DFT results

With HSE, we obtain for CaRuCoO6 (P-31m) (on the lattice of SrRuCoO6) a calculated electronic band gap of 0.00 eV.

Calculations on C20H20F6O4PS12 (P-1) (+0.75% uniaxial strain parallel to [010]) with r2SCAN+D3(BJ) yield a longest H–neighbour distance in the first coordination sphere of 1.096 Å.

Calculations on Re2SSeTe2 (P3m1) (cell parameters taken from W2SSeTe2) with r2SCAN+rVV10 yield a D(E) averaged from about 0.2 eV below to about 0.2 eV above E_F of 0.827 states/eV per atom.

Calculations on C12H10Cl2ZnN2O4 (P-1) (+3% uniaxial strain parallel to [100]) with rVV10 (remark: doubtful) yield a hole effective mass (harmonic mean over directions) of 1.911 mₑ.

Calculations on YIr2Ge2 (P4/nmm) with PET-OMat-S (machine-learned potential) yield a ΔE_f of -0.76 eV atom⁻¹.

Calculations on Ti2Cl3Br3 (Amm2) with vdW-DF-cx (remark: doubtful: it includes the strain energy of another functional's geometry) yield a ΔE_f of -1.81 eV atom⁻¹.

Calculations on TaZr2S2Se4 (P3m1) with r2SCAN-L (remark: doubtful: it includes the strain energy of another functional's geometry) yield a ΔE_f of -1.21 eV atom⁻¹.

With DFT-LDA, we obtain for Mg2HfPb (P4/mmm) (shear strain of +6.75% between the [100] and [001] directions) a D(E) averaged from about 0.2 eV below to about 0.2 eV above E_F of 0.449 states/eV per atom, a mean magnitude of the group velocity on the Fermi surface of 5.789 10⁵ m/s, an E(ε) − E(0) of 15.61 meV per atom and a stress in shear of 3.607 GPa.